DFT results

An O atom (of a hydroxyl; neighbours Ga at 1.95 Å (which has 4 O), Zn at 2.01 Å (4 O), In at 2.35 Å (5 O); H at 0.981 Å; 0.98 Å from the defect) at interstitial H (charge +1; as a hydroxyl; nearest metals Ga at 2.5 Å, Zn at 2.6 Å, Zn at 2.6 Å, Ga at 2.7 Å and In at 2.7 Å) in In-Ga-Zn oxide (amorphous, 1:1:2 metal atomic ratio) was studied in HSE06 ΔSCF on r2SCAN geometries (remark: a learned potential made the glass; without the cell's charged background, about 0.2 eV higher per unit of positive charge), where its O 1s core-level binding energy shift relative to the O average in the defect-free film equals 1.83 eV.
An O atom (neighbours In at 2.08 Å (which has 5 O), In at 2.13 Å (5 O), In at 2.38 Å (6 O), In at 2.64 Å (6 O); 3.89 Å from the defect) at an O vacancy (charge 0; the missing O was bonded to 4 In; nearest metals In at 1.8 Å, In at 2.2 Å, In at 2.9 Å, In at 3.0 Å and In at 3.1 Å) in amorphous In2O3 was studied in LAK ΔSCF on r2SCAN geometries (remark: not checked against measurements; a learned potential made the glass; it may ionize in a larger cell; includes a lasting rearrangement of the glass), where its O 1s core-level binding energy shift relative to the O average in the defect-free film equals -0.23 eV.
Within LAK ΔSCF on r2SCAN geometries, the O atom (of those within 4 Å) whose 1s level changes most at an O vacancy (charge 0) in a-InGaZnO4 (low density, 5.24 g/cc) (remark: not checked against measurements; a learned potential made the glass; some sites aren't minima in HSE06; some sites include a lasting rearrangement of the glass) is found to have an O 1s core-level binding energy shift relative to the O average in the defect-free film, averaged over the 5 sites bonded to 1 In and 2 Ga of 0.10 eV and an O 1s XPS binding-energy shift from the element's average in the defect-free film (mean over the 7 sites with a bonding environment of 1 In, 1 Ga and 1 Zn) of -0.35 eV.
Within HSE06 ΔSCF, an O atom (bonded to 4 Hf at 2.09 to 2.44 Å; 2.7 Å from the defect's centre; 2.5 Å into the monoclinic HfO2 from the interface) at an O vacancy (charge -2; 1.8 Å into the monoclinic HfO2 from the interface) in a stack of layer of (001)-oriented m-HfO2 with an amorphous SiO2 underlayer (remark: atoms' shifts narrowly missed their lab check; one small model of the interface) is found to have an O 1s core-level shift relative to the same atom in the defect-free structure of -0.43 eV.
Within HSE06 ΔSCF, an O atom (bonded to 3 Al at 1.77 to 1.88 Å; 6.0 Å into the amorphous Al2O3 from the interface) in a stack of Al2O3/Ge(001) interface (remark: atoms' shifts narrowly missed their lab check; one small model of the interface) is found to have a core-level shift (CLS) of O 1s from its mean binding energy at interior sites of the amorphous Al2O3 of 0.45 eV.
An O atom (bonded to 2 Si at 1.62 to 1.65 Å with an angle of 166°; 3.3 Å from the defect's centre; 0.6 Å into the amorphous Si4O5N2 from the interface) at a Si dangling bond (backed by three Si, a centre of the Pb family) with added F (charge 0; 0.9 Å into the Si from the interface) in a stack of Si4O5N2/Si(001) interface was studied in HSE06 ΔSCF (remark: atoms' shifts narrowly missed their lab check; one small model of the interface), where its O 1s core-level shift relative to the same atom in the defect-free structure equals -0.06 eV.
An O atom (in C6H15O3Si; bonded to C and Si; accepting an H bond from O; one of 3 alike) of the adsorbed product of the step O-H* + Si(OEt)4 → O-Si(OEt)3* + EtOH on hydroxyl-terminated α-Al2O3(0001) at a bridging OH coverage of 15.3 nm⁻² (adsorbed at a surface density of 0.73 × 10¹⁴ per cm²) was studied in HSE06 ΔSCF on r2SCAN+rVV10 geometries (remark: not checked against measurements; the product may have lower forms), where its O 1s XPS chemical shift with respect to gaseous tetraethyl orthosilicate (O bonded to C and Si) equals -0.72 eV.
Within HSE06 ΔSCF on r2SCAN geometries, the Au_{Si} defect in low quartz (silicon dioxide) (charge -3, atom: O with 1 Si at 1.60 Å and 1 Au at 2.04 Å, 2.0 Å from the defect) (remark: such values missed their lab check) is found to have a change in oxygen 1s binding energy from its perfect-crystal value of -5.03 eV.
An O atom (bonded to 3 Al at 1.77 to 2.00 Å; 2.2 Å from the defect's centre; 5.4 Å into the amorphous Al2O3 from the interface) at an O vacancy (charge +2; 5.1 Å into the amorphous Al2O3 from the interface) in a stack of amorphous Al2O3 film on amorphous InGaZnO4 was studied in PBEsol ΔSCF on HSE06 geometries (remark: atoms' shifts narrowly missed their lab check; one small model of the interface; includes a wider rearrangement of the stack; the band offset between the layers probably has the wrong sign), where its O 1s chemical shift from the average binding energy in the bulk-like region of the amorphous InGaZnO4 in the absence of the defect equals 1.54 eV, its O 1s initial-state shift with respect to the average binding energy in the interior of the amorphous InGaZnO4 without the defect equals 0.28 eV and its core-hole screening part of the oxygen 1s XPS peak shift from the mean position inside the defect-free amorphous InGaZnO4 layer equals 1.26 eV.
An O atom (bonded to 2 Si at 1.61 to 1.70 Å with an angle of 117°; 3.3 Å from the defect's centre; 0.5 Å into the Si from the interface) at a Si dangling bond (backed by three Si, a model of the Pb1 centre) (charge +1; 1.4 Å into the Si from the interface) in a stack of SiO2 on Si(001) under 1.5% biaxial compression was studied in HSE06 ΔSCF (remark: atoms' shifts narrowly missed their lab check; one small model of the interface), where its O 1s core-level shift relative to the same atom in the defect-free structure equals 0.47 eV.
Within LAK ΔSCF on r2SCAN geometries, an O atom (neighbours Zn at 1.91 Å (which has 4 O), In at 2.03 Å (4 O), In at 2.12 Å (5 O)) in In-Ga-Zn oxide (amorphous, 3:1:2 metal atomic ratio) (defect-free, melt-quenched sample 3) (remark: not checked against measurements; a learned potential made the glass) is found to have an O 1s core-level binding energy shift relative to the O average in the defect-free film of -0.05 eV.
Within LAK ΔSCF on r2SCAN geometries, an O atom (of a hydroxyl; neighbours Zn at 2.03 Å (which has 3 O), In at 2.18 Å (5 O), In at 2.36 Å (6 O); H at 1.002 Å; 1.0 Å from the defect) at interstitial H (charge -1; as a hydroxyl; nearest metals Zn at 2.4 Å, In at 2.6 Å, Zn at 2.6 Å, In at 2.7 Å and Zn at 2.9 Å) in In-Ga-Zn oxide (amorphous, 5:1:3 metal atomic ratio) (remark: a learned potential made the glass; it may ionize in a larger cell; metals trap two of the electrons, and in HSE06 such forms are almost never as stable as charge +1; includes a lasting rearrangement of the glass; without the cell's charged background, about 0.2 eV higher per unit of positive charge) is found to have an O 1s core-level binding energy shift relative to the O average in the defect-free film of 0.98 eV.